compound	case	functional	remark	force pulling the OH back (at 6.21 fs) [eV/Å]	force pulling the OH back (at 13.02 fs) [eV/Å]	force pulling the OH back (at 19.26 fs) [eV/Å]	force pulling the OH back (at 27.44 fs) [eV/Å]	force pulling the OH back (at 36.31 fs) [eV/Å]	force pulling the OH back (at 45.31 fs) [eV/Å]
hydroxylated MgO(111), with 13.1 bridging OH per nm²	recoil ejection of OH from the surface, one run with OH recoiling as a unit at an initial 6.9 eV along the outward normal, bound to the surface by 3 O–Mg bonds, its O starting 0.96 Å below the uppermost atom, 0.91 nm² supercell at 0 K	r2SCAN molecular dynamics	the fragment may still share charge with the slab where its flight was stopped	2.45	1.95	1.34	1.28	1.05	0.66